Computed values

PdNa2O2 (space group #71), substitutional fluorine impurity at the oxygen site; r²SCAN with HSE06 band edges; spectral width of the emission at T = 300 K (e⁻ capture, initial q = +1): 0.46 eV
Li4GeO4 (space group #63), substitutional nitrogen impurity at the oxygen site, 8f site at (0, 0.2, 0.51); r²SCAN with HSE06 band edges; emission bandwidth at 300 K for hole capture by a center of charge -1: 0.73 eV